Simulation summary

According to HSE06, Ti2Pd2GaBi (I-42d) has a calculated minimum direct band gap of 0.689 eV.
At the HISS+SOC level, Pb₃CdS₂Se₂ (112̄0) (#166) (4.2 Å film) shows a calculated minimum direct band gap of 2.604 eV.
According to HLE17, a sheet of Hf2ZrTiSe8 (C2/m) (3 layers) has a calculated minimum direct band gap of 0.416 eV.
According to PBEsol, the (100) face of potassium cuprate(III) (KCuO₂) (#63) (6.7 Å film) (remark: doubtful: the gap is so narrow that the bands may be crossed or inverted) has a calculated minimum direct band gap of 0.455 eV.
At the HSEsol level, the (110) surface of CsAuC2 (P4/mmm) (10.0 Å film) shows a calculated minimum direct band gap of 2.711 eV.
At the HSE06 level, Pb2O3 (P21/c) shows a calculated minimum direct band gap of 2.276 eV.
According to HSEsol, the (100) surface of In5PAs3Sb (Imm2) (8.7 Å film) has a calculated minimum direct band gap of 1.208 eV.
According to HSE06, the (100) face of zinc oxide (ZnO) (#61) (8.2 Å film) has a calculated minimum direct band gap of 2.897 eV. In the lab, bulk ZnO (wurtzite, P63mc) shows a band gap of 3.2 eV.
At the HISS level, InAlPSb (112̄0) (#156) (4.2 Å film) shows a calculated minimum direct band gap of 2.575 eV.
At the r2SCAN+rVV10 level, Rb₂CaZn₂Se₄ (rubidium calcium zinc selenide) (#12) shows a calculated minimum direct band gap of 2.343 eV.
At the HSE06 level, BaAs2P (C2/m) shows a calculated minimum direct band gap of 1.472 eV and a reciprocal of the direction-averaged inverse hole effective mass of 0.555 m_e.
At the HISS level, MgHg₄SeTe₄ (#44) shows a calculated minimum direct band gap of 0.597 eV.